- Pb₂TeSe₆ [No. 162]: LAK density of electronic states g(E) within roughly 0.2 eV on either side of the Fermi level 0.527 states/eV per atom
- C₁₀H₄F₃NO₂S [No. 14], at p = 2 GPa: HSE06+D3(BJ) calculated minimum direct energy gap 3.760 eV
- VS₂ (vanadium disulfide) [No. 205]: r2SCAN+D3(BJ) cell volume per atom 16.8 Å³ per atom
- Li₆AsBi [No. 187]: PET-OMat-S+D3(BJ) (machine-learned potential) cell volume per atom 17.1 Å³ per atom